Computed values

## Lu2S3 (R-3c)
r2SCAN results
phonon cut-off frequency ν_max: 343 cm⁻¹
phonon band center: 183 cm⁻¹
Debye temperature θ_D from the average phonon frequency: 351 K
widest phononic band gap: 44 cm⁻¹
energy of zero-point lattice vibrations: 34.0 meV atom⁻¹
mass-specific isochoric heat capacity at 298 K: 0.259 J/(g K)
measured: Debye temperature 266 K (ε, Al2O3 structure)

## BaFe2S3 (Pm)
r2SCAN results
magnetic moment per atom: 0.00 μB per atom